We ran r2SCAN+rVV10//rev-vdW-DF2 on the reaction 2 Ni(EtCp)2(g) + 3 Al(CH3)3(g) → Ni2Al3(s) + 4 cyclo[C(CHCH3)CHCHCHCH](g) + 5/4 C2H4(g) + 13/2 CH4(g) (remark: this method missed its lab check, putting depositions too far uphill) and found that its electronic reaction energy is -2.29 eV, its reaction free energy with each gas at 1 bar (200 °C) is -6.02 eV, its reaction free energy with each gas at 1 bar (300 °C) is -6.75 eV and its reaction free energy with each gas at 1 bar (400 °C) is -7.46 eV. When the band of the O-H stretch of weakly hydrogen-bonded OH bonded to Si (the lower in wavenumber of 2 such; 4 modes per cell) at the reacting site before the step O-H* + RuCpEt(CO)2 → O-Ru(C5H5)(CO)2* + C2H6 on α-cristobalite SiO2(101) surface with 4.9 single silanol groups per nm² (1.6 nm² supercell) is calculated with GGA-PBEsol (remark: not checked against measurements; rough, from few k-points), the infrared intensity (per cell, summed over both in-plane directions) is 2100 km/mol. We ran HSE06-D3(BJ)//r2SCAN+rVV10 on the reaction H(g) + SiH3* → SiH2* + H2(g) (abstraction by a radical) at a surface C atom on otherwise H-terminated diamond(001)-(2×1) surface (neighbouring C capped by H, 1.01 nm² simulation cell) (remark: r2SCAN+rVV10 missed its lab check on barriers; no saddle was found) and found that its overall barrier (largest rise from any state to a later one, desorption included) is 0.07 eV. When B_i in amorphous Mo2C (initially placed in the largest voids and relaxed, averaged over sites) is calculated with r²SCAN (remark: a learned potential made the glass), the Bader charge of B (at the easiest hop's saddle) is -0.16 e, the Bader volume of B (at the easiest hop's saddle) is 8.1 Å³, the magnetic moment of B (at the easiest hop's saddle) is 0 μB and the distance from B to its nearest atom (at the easiest hop's saddle) is 1.70 Å. We ran rev-vdW-DF2//r2SCAN+rVV10 on the reaction SiH4(g) → SiH3* + H* (dissociative adsorption) at the two atoms of one dimer (bare As and bare As) on clean c(4×4)β-reconstructed AlAs(001) surface (the block's centre dimer, cell area 1.28 nm²) (remark: r2SCAN+rVV10 missed its lab check on barriers) and found that its activation barrier (from the adsorbed state) is 1.54 eV, its transition-state energy (relative to the separated reactants) is 1.34 eV and its overall barrier (largest rise from any state to a later one) is 1.54 eV. We ran transition-state theory on r2SCAN+rVV10 with PBEsol's prefactor on Co/Ta(110), single adatom at a close-packed step (remark: this method missed its lab check on barriers; functionals disagree on its spin; the slab's magnetism may be an artefact) and found that its rate per path of hopping on the terrace (25 °C) is 18000 s⁻¹, its rate per path of hopping on the terrace (100 °C) is 760000 s⁻¹, its rate per path of hopping on the terrace (250 °C) is 5.3e+07 s⁻¹ and its rate per path of hopping on the terrace (400 °C) is 5.7e+08 s⁻¹. We ran LAK on r2SCAN geometries on a Zn atom (bonded to 4 O at 1.92 to 2.04 Å) in gallium zinc oxide (amorphous, 5 Ga per 1 Zn) (defect-free, melt-quenched sample 7) (remark: such values missed their lab check; a learned potential made the glass) and found that its quadrupole coupling C_Q of ⁶⁷Zn is -18.8 MHz. When interstitial Cl in Al3Li (Pm-3m) is calculated with RPBE + defect scattering theory (remark: not checked against measurements; less reliable, as a host atom has left its site), the residual resistivity in the dilute limit is 13.1 μΩ cm per at.%.